Simulation summary

[LDA] rutile-type silicon dioxide, (001)-oriented surface, 6.7-Å-thick slab: electron affinity = 4.62 eV; vs experiment: SiO2 (amorphous): electron affinity 0.9 eV (298 K)